Computed values

| Crystal | Space group | Theory | Remark | Ge<sub>2</sub>Bi<sub>2</sub>SeTe<sub>4</sub>–Ge<sub>2</sub>Sc<sub>2</sub>SeTe<sub>4</sub> mixing energy (Cm endmembers as reference) [meV atom⁻¹] |
|---|---|---|---|---|
| Ge<sub>2</sub>ScBiSeTe<sub>4</sub> | Cm, no. 8 | PBE | doubtful: the cell and its end members may not have kept one structure | 14.67 |